Computed values

## Rb2K2Au4SeS3 [Imm2]
LDA results
remark: doubtful: it includes the strain energy of another functional's geometry
ΔE_f: -0.73 eV/atom

## OsInO4 [P2_1/c, monoclinic]
MACE-MPA-0 (machine-learned potential) results
ΔE_f: -1.36 eV/atom

## Zr2Ag [Immm, orthorhombic]
r2SCAN+SOC results
remark: doubtful: it includes the strain energy of another functional's geometry
ΔE_f: -0.11 eV/atom

## V2Pt3Ir3 [P-6m2, hexagonal]
HSE06 results
remark: doubtful: it includes the strain energy of another functional's geometry
ΔE_f: -0.49 eV/atom

## IrRhZn4Si2 [P-6m2]
mBEEF results
ΔE_f: -0.41 eV/atom

## CaGeF6 [Fm-3m, cubic]
PBEsol results
ΔE_f: -3.08 eV/atom

## Hf2N2Te [Immm, orthorhombic]
HSE06 results
ΔE_f: -1.63 eV/atom

## palmierite-type Ba3Nb2O8 [R-3m]
vdW-DF2 results
ΔE_f: -3.35 eV/atom